Computed values

Within DFT (LDA), an atomically thin sheet of TaS2 (bilayer, parallel stacking, S above a hollow site) is found to have a work function φ of 6.20 eV.